Calculated properties

GGA-PBEsol predicts that Cl substituting for O (site 1 of 3) in a sheet of SnI2O6F2 (1 in 18) (remark: doubtful) has an ionization energy of 5.94 eV.
mTASK gives the BaSrIn (110) surface (F-43m) (8.6 Å thick film) (remark: doubtful: the run may have ended in a false, metastable or unconverged electronic or spin state) a near-Fermi-level density of states (DOS, window half-width ≈ 0.2 eV) of 1.400 states/eV per atom.
r²SCAN gives the CdHg2S3 (100) surface (Imm2) (10.4 Å thick film) an ionization energy of 5.90 eV.
HISS gives the Fe4Pd4Ni (001) surface (I4/mmm) (5.4 Å thick film) (remark: doubtful: the run may have ended in a false, metastable or unconverged electronic or spin state) a near-Fermi-level density of states (DOS, window half-width ≈ 0.2 eV) of 0.271 states/eV per atom and a spin polarisation near the Fermi level of -2.36 %.
r²SCAN+D3(BJ) predicts that a sheet of InBiS (C2/m) (3 layers) has an electron affinity χ of 3.86 eV.
rSCAN gives Ga6Al2P3As5 (Pm) a calculated largest energy gap near the Fermi level of 1.470 eV and a calculated electronic gap between occupied and empty levels of 1.470 eV.
GGA-PBEsol predicts that a molybdenum-on-iron substitution in HfFeAl5 (P4/mmm) (1-in-4 replacement) has a near-Fermi-level density of states (DOS, window half-width ≈ 0.4 eV) of 0.450 states/eV per atom.
DFT-LDA gives the (100) surface of V4Ru4Ni5 (I4/m) (4.6 Å film) a work function φ of 4.04 eV.
r²SCAN gives the LaAg2Zn (11-20) surface (R-3m) (6.9 Å thick film) a surface energy σ of 0.96 J/m2.
OFR2 predicts that CaMg3Zn (P2_1/m) (remark: doubtful: it includes the strain energy of another functional's geometry) has a ΔE_f of -0.11 eV atom⁻¹.
r²SCAN predicts that a lithium-on-manganese substitution in MnFeCo2Ni4 (P-4m2) (1-in-4 replacement) has a near-Fermi-level density of states (DOS, window half-width ≈ 0.4 eV) of 0.666 states/eV per atom, a spin polarisation near the Fermi level of -54.00 %, a net μ_spin per cell of 46.76 μB and a max. atomic spin moment m_s of 3.576 μB.
SCAN+rVV10 gives a neutral molybdenum vacancy (next to 2 S and 4 Te) in WMo3S4Te4 (Pmm2) (relative to the pure elements, supercell of 24 atoms) (remark: doubtful: it includes the strain energy of another functional's geometry) a formation energy E_f of 4.01 eV.